Simulation summary

When C diffusion along the coincidence interface of Rh(111) with β-Si3N4(0001) (25:3 lattice match, 30° rotation, strains of 2% and 2% in Si3N4) is calculated with PBEsol (remark: the same calculation in r2SCAN missed its lab check; an idealized interface), the energy of the substitutional C above the most stable state of C there is 0.47 eV and the energy of the interstitial C above the most stable state of C there is 0.00 eV.
We ran PBE0-D3(BJ) on gaseous TiH(NMe2)3 and found that its dipole moment is 1.99 D, its HOMO energy is -6.28 eV, its theoretical HOMO-LUMO gap is 5.75 eV, its zero-point energy is 659.5 kJ/mol, its standard entropy at 298 K is 513 J/(mol K) and its harmonic wavenumber of the strongest infrared band is 2977 cm-1.
When the (5 -1 1) face of ruthenium monoaluminide (RuAl) (Pm-3m, no. 221) (unreconstructed, vicinal to Al-ended (100), second lowest-energy edge termination in PBEsol at midway chemical potentials, whose least coordinated atom is Al with 4 neighbours, with 1 more Al atom per period than the crystal and its terraces would have) is calculated with LDA on rescaled PBEsol geometries (remark: not checked against measurements), the work function is 3.85 eV.
We ran ωB97M-V//ωB97X-D3(BJ) on the gas-phase dissociative electron attachment e⁻ + Hf(OEt)2 → Hf(OEt) + OEt⁻ (remark: not checked against measurements) and found that its thermochemical threshold energy at 0 K is 3.56 eV.
We ran scalar-relativistic MP2 on the palladium–iridium neutral-atom pair in isolation (lowest electronic state obtained, classical binary collision, repulsive part of the potential only, energy in the centre-of-mass frame) (remark: not checked against measurements) and found that its momentum-transfer cross section (at 100 eV) is 5.07 Å².
We ran ωB97X-D3(BJ) on gaseous Zn(CF3)2 (name: bis(trifluoromethyl)zinc) and found that its Hirshfeld charge on the Zn atom is 0.58 e and its Hirshfeld charge on each trifluoromethyl ligand is -0.29 e.
We ran rev-vdW-DF2 on r2SCAN+rVV10 geometries on the reaction Si-O + NH3 → Si-NH2 + H-O of one molecule with one Si-O bond in H-containing amorphous SiOCN (11 at.% H, simulated as Si40O40N18C10H14) (averaged over 3 representative bonds) (remark: barely checked against measurements; the glass is a bond-switching model; probably about 0.2 eV too low, to judge by coupled cluster on molecules; at some sites the attacked bond doesn't fully break; at some sites the search may have missed a lower form) and found that its transition-state energy (relative to the free gas and the empty glass) is 2.09 eV and its activation barrier (from the molecule's lowest state beside the bond) is 2.63 eV.
When a Zn atom (bonded to 4 O; 3.57 Å from the defect) at an O vacancy holding two H (charge 0; as two H on metals; the missing O was bonded to 1 In and 3 Zn; nearest metals Zn at 2.1 Å, Zn at 2.1 Å, Zn at 2.3 Å, In at 2.3 Å and Zn at 3.2 Å) in amorphous In-Zn-O with In:Zn = 1:3 is calculated with r2SCAN (remark: not checked against measurements; a learned potential made the glass; with the core hole its sign may differ), the initial-state Zn 1s binding-energy shift (relative to its element's mean in the defect-free film) is -0.17 eV and the initial-state Zn 1s binding-energy shift (relative to the same atom without the defect) is -0.04 eV.
When CH3CH2CH2CH2(ads) → CH3CH2CH2CH(ads) + H(ads) on the Ru(0001) surface is calculated with r2SCAN+rVV10//rev-vdW-DF2 (remark: the same calculation in rev-vdW-DF2 missed its lab check), the activation barrier from the adsorbed reactant is 0.21 eV.
We ran LDA on tetragonal (P42/nmc) ZrO2 with Sn on 6.25% of the cation sites and uncompensated vacancies on 1.56% of the O sites (stress-free, one quasi-random Zr30Sn2O63 cell) (remark: not checked against measurements) and found that its shortest edge of the pseudocubic cell is 5.035 Å, its middle edge of the pseudocubic cell is 5.038 Å and its longest edge of the pseudocubic cell is 5.125 Å.
When H2O adsorbed on F-bearing α-quartz SiO2(0001) (9.7 F per nm²) (associative (non-dissociative) adsorption at 0.70 nm⁻²) is calculated with r2SCAN+rVV10, the shortest hydrogen bond (O-H···F, from the adsorbate's H to the acceptor) is 2.01 Å and the largest change in O-H bond length on adsorption is 0.002 Å.
When the reaction Hdmap* → dmap* + H* on Cu(111) (Hdmap: 1-dimethylamino-2-propanol, dmap: 1-dimethylamino-2-propoxide) is calculated with r2SCAN+rVV10//rev-vdW-DF2 (remark: not checked against measurements), the reaction energy (each species adsorbed separately) is -0.64 eV.
When Heusler Ni2ZnGe is calculated with r2SCAN + Boltzmann transport (remark: this method missed its lab check; the mean free path is too short for Boltzmann transport to be reliable), the electron mean free path at 295 K, as ρλ over the phonon-limited resistivity is 5.05 nm and the current-weighted electron mean free path at 295 K is 6.75 nm.
We ran ωB97M-V/SMD//B3LYP-D4 with no outer waters on [La(OH)4(H2O)]− in water (distorted trigonal bipyramidal, singlet) and found that its intrinsic atomic orbital charge on La is 1.63 e, its mean intrinsic atomic orbital charge per hydroxide ligand is -0.68 e, its intrinsic atomic orbital charge on the water ligand is 0.10 e and its intrinsic atomic orbital charge on the most positive H is 0.420 e.
When one Re atom on a free-standing pristine MoS2 monolayer with the trigonal prismatic 1H structure (at the energy maximum along the penetration reaction coordinate) is calculated with r2SCAN+rVV10 (remark: the top is a crossing of two electronic states), the distance from the sheet's mid-plane is 0.09 Å, the Bader charge of Re is 0.80 e, the Hirshfeld moment of Re is 0.03 μB, the net spin moment is 1 μB, the shortest Re-S distance is 2.37 Å and the shortest Re-Mo distance is 2.38 Å.
We ran r2SCAN+rVV10 on wurtzite Al0.75Sc0.25N with Lu on 12.5% of the cation sites (stress-free, one quasi-random Al30Sc12Lu6N48 cell) and found that its effective coordination number of N is 3.7 and its mean bond length of N is 1.959 Å.